At the r2SCAN+rVV10 shifted to the HSE06 gap level, orthorhombic HgI₂Zn (Cmme, #67) shows a n(0) of 2.21, a high-frequency dielectric constant of 4.89, a real part of the complex refractive index at 589 nm of 2.33, a static electronic birefringence of 0.048, a refractive-index anisotropy at 589 nm of 0.061 and an energy at which direct absorption first reaches 1 per micrometre of 3.46 eV.